{"formula": "CsRbAg₆S₄ (cesium rubidium silver sulfide)", "sg": "C2/m", "xc": "hybrid DFT (HSE06)", "mean interatomic distance between sulfur and its 3 nearest neighbouring atoms [Å]": 2.384}
{"formula": "Al₄Se₃S₃", "sg": "Cm", "xc": "r2SCAN+D3(BJ)", "mean interatomic distance between sulfur and its 3 nearest neighbouring atoms [Å]": 2.372, "mean interatomic distance between selenium and its 3 nearest neighbouring atoms [Å]": 2.460}
{"formula": "In₈Se₅S₃", "sg": "Cm", "xc": "HSE06+D3", "mean interatomic distance between sulfur and its 3 nearest neighbouring atoms [Å]": 2.531, "mean interatomic distance between selenium and its 3 nearest neighbouring atoms [Å]": 2.633}
{"formula": "PbCd₃S₄ (lead cadmium sulfide)", "sg": "Cm", "xc": "DFT (r2SCAN)", "mean interatomic distance between sulfur and its 3 nearest neighbouring atoms [Å]": 2.578}
{"formula": "Al₂TeSSe", "sg": "Cc", "xc": "DFT (r2SCAN)", "mean interatomic distance between sulfur and its 3 nearest neighbouring atoms [Å]": 2.305, "mean interatomic distance between tellurium and its 3 nearest neighbouring atoms [Å]": 2.658}
{"formula": "Sn₂PtS₆ (tin platinum sulfide)", "sg": "C2/m", "xc": "HSE06+D3", "mean interatomic distance between sulfur and its 3 nearest neighbouring atoms [Å]": 2.493}
{"formula": "W2MoSe2S2Te2", "sg": "Cm", "xc": "HSE06+D3", "mean interatomic distance between sulfur and its 3 nearest neighbouring atoms [Å]": 2.402, "mean interatomic distance between selenium and its 3 nearest neighbouring atoms [Å]": 2.522}
{"formula": "Sb₂Te₂SeS", "sg": "P-1", "xc": "DFT-PBEsol", "mean interatomic distance between sulfur and its 3 nearest neighbouring atoms [Å]": 2.672}
{"formula": "PtNi2Te3SeS2", "sg": "P1", "xc": "r2SCAN+rVV10", "mean interatomic distance between sulfur and its 3 nearest neighbouring atoms [Å]": 2.383}
{"formula": "As4SeS3Br4", "sg": "Cm", "xc": "HSE06+D3", "mean interatomic distance between sulfur and its 3 nearest neighbouring atoms [Å]": 2.487, "mean interatomic distance between selenium and its 3 nearest neighbouring atoms [Å]": 2.575}
{"formula": "Mo₃TeSSe₄", "sg": "Cm", "xc": "r2SCAN+D3(BJ)", "mean interatomic distance between sulfur and its 3 nearest neighbouring atoms [Å]": 2.407, "mean interatomic distance between tellurium and its 3 nearest neighbouring atoms [Å]": 2.706}
{"formula": "In₄TeS₃", "sg": "Pm", "xc": "DFT-PBEsol", "mean interatomic distance between sulfur and its 3 nearest neighbouring atoms [Å]": 2.570, "mean interatomic distance between tellurium and its 3 nearest neighbouring atoms [Å]": 2.863}